Fe2CoGe (P4/mmm), -0.5% biaxial strain in the (100) plane by PBEsol+DMFT -> theoretical VBM–CBM gap 0.0 eV